Calculated properties

SrSc₂HfO₆ in P3̄m1, #164; r2SCAN (remark: doubtful); harmonic mean of the directional hole effective masses: 1.821 m₀
Y₂C₃N₆ in C2/m, #12, under biaxial strain of +2.4% in the (001) plane, other dimensions fixed; PBEsol (remark: without LO-TO splitting); highest-frequency Γ mode without LO–TO splitting: 2054 cm⁻¹
Sc₂AgAl in P4/mmm, #123; PET-OMat-S (machine-learned potential) (remark: without LO-TO splitting); highest-frequency Γ mode without LO–TO splitting: 277 cm⁻¹
SiGe7 in P-4m2, at 4 GPa; PBEsol (remark: without LO-TO splitting); highest-frequency Γ mode without LO–TO splitting: 412 cm⁻¹